Simulation summary

TiTaIrPt (No. 119) by DFT (r2SCAN) => states at Fermi level with spin-orbit coupling 0.80 per eV per atom, cohesive energy with spin-orbit coupling 6.72 eV/atom
Y$_{2}$CrPt$_{3}$Si$_{4}$ (No. 115) by DFT (r2SCAN) => states at Fermi level with spin-orbit coupling 0.30 per eV per atom, cohesive energy with spin-orbit coupling 5.61 eV/atom
Y$_{5}$Pt$_{2}$Ge$_{5}$ (No. 12) by DFT (r2SCAN) => states at Fermi level with spin-orbit coupling 0.33 per eV per atom
Co$_{2}$Pt$_{3}$Zn (No. 123) by DFT (r2SCAN) => states at Fermi level with spin-orbit coupling 0.57 per eV per atom, cohesive energy with spin-orbit coupling 4.63 eV/atom
Ti$_{3}$Pd$_{4}$Au$_{2}$ (No. 2) by DFT (r2SCAN) => states at Fermi level with spin-orbit coupling 0.52 per eV per atom
Ba$_{5}$Ca$_{2}$Ta$_{3}$O$_{15}$ (No. 87) by DFT (r2SCAN) => states at Fermi level with spin-orbit coupling 0.29 per eV per atom
RhPd$_{14}$Pt (No. 38) by DFT (r2SCAN) => states at Fermi level with spin-orbit coupling 1.28 per eV per atom
Ta$_{13}$Nb$_{3}$ (No. 38) by DFT (r2SCAN) => states at Fermi level with spin-orbit coupling 1.29 per eV per atom, cohesive energy with spin-orbit coupling 7.30 eV/atom
Pt₃CuB (C2/m) by DFT (r2SCAN) => states at Fermi level with spin-orbit coupling 0.34 per eV per atom, cohesive energy with spin-orbit coupling 5.32 eV/atom
Ta2CrRu (P4/mmm) by DFT (r2SCAN) => states at Fermi level with spin-orbit coupling 0.33 per eV per atom, cohesive energy with spin-orbit coupling 6.42 eV/atom
PdCu$_{2}$Au$_{3}$In$_{3}$ (No. 189) by DFT (r2SCAN) => states at Fermi level with spin-orbit coupling 0.36 per eV per atom
Mg$_{5}$TiPt$_{6}$ (No. 71) by DFT (r2SCAN) => states at Fermi level with spin-orbit coupling 0.30 per eV per atom, cohesive energy with spin-orbit coupling 4.57 eV/atom
Y3Ir2CuAl3 (P-62m) by DFT (r2SCAN) => states at Fermi level with spin-orbit coupling 0.49 per eV per atom, cohesive energy with spin-orbit coupling 5.19 eV/atom
Cs$_{6}$Rb$_{2}$Au$_{2}$O (No. 12) by DFT (r2SCAN) => states at Fermi level with spin-orbit coupling 0.52 per eV per atom
ScPuI$_{4}$ (No. 10) by r²SCAN+rVV10 => states at Fermi level with spin-orbit coupling 0.52 per eV per atom
Ta$_{2}$Al (No. 141) by DFT (r2SCAN) => states at Fermi level with spin-orbit coupling 0.34 per eV per atom, cohesive energy with spin-orbit coupling 6.43 eV/atom
IrPt$_{4}$Cu$_{3}$ (No. 139) by DFT (r2SCAN) => states at Fermi level with spin-orbit coupling 0.54 per eV per atom, cohesive energy with spin-orbit coupling 4.92 eV/atom
Tl$_{2}$Cu$_{3}$AcF$_{12}$ (No. 166) by DFT (r2SCAN) => states at Fermi level with spin-orbit coupling 0.04 per eV per atom
Ta$_{2}$Fe$_{3}$Pt$_{4}$ (No. 12) by DFT (r2SCAN) => states at Fermi level with spin-orbit coupling 0.53 per eV per atom, cohesive energy with spin-orbit coupling 5.96 eV/atom
Ba$_{2}$Zn$_{4}$Sn$_{3}$Ge (No. 115) by DFT (r2SCAN) => states at Fermi level with spin-orbit coupling 0.27 per eV per atom
Y3RhSn2 (Pnma) by DFT (r2SCAN) => states at Fermi level with spin-orbit coupling 0.40 per eV per atom
ScNiRuSn (No. 216) by DFT (r2SCAN) => states at Fermi level with spin-orbit coupling 0.39 per eV per atom
Sc$_{3}$HfIr$_{2}$ (No. 26) by DFT (r2SCAN) => states at Fermi level with spin-orbit coupling 0.89 per eV per atom, cohesive energy with spin-orbit coupling 5.95 eV/atom
Hf$_{4}$Bi$_{3}$Te (No. 59) by r²SCAN+rVV10 => states at Fermi level with spin-orbit coupling 0.38 per eV per atom